Calculated properties

| formula | system | method | d_min(F_ads···Cu_surf), nonbonded [Å] | largest change in carbon-fluorine bond length on adsorption [Å] | largest change in C-C bond length on adsorption [Å] |
|---|---|---|---|---|---|
| C2F6 adsorbed on bare Cu(111) | coverage 1.14 per nm², intact | r²SCAN+rVV10 | 3.07 | 0.003 | 0.001 |